Nb2V4Au3C3 [C2/c] | r2SCAN | average Bader volume per Nb atom: 12.7 Å³ | average Bader volume per V atom: 9.1 Å³ | average Bader volume per Au atom: 21.3 Å³ | average Bader volume per C atom: 11.0 Å³
HfTaMn [I4mm] | r2SCAN | average Bader volume per Hf atom: 15.2 Å³ | average Bader volume per Ta atom: 18.6 Å³ | average Bader volume per Mn atom: 15.7 Å³
PtTi3S8 [R-3m] | r2SCAN+rVV10 | average Bader volume per Pt atom: 15.5 Å³ | average Bader volume per Ti atom: 8.6 Å³ | average Bader volume per S atom: 24.5 Å³
Pb3Pa2Se8 [C2/m] | r2SCAN+rVV10 | average Bader volume per Pb atom: 25.6 Å³ | average Bader volume per Pa atom: 20.6 Å³ | average Bader volume per Se atom: 35.8 Å³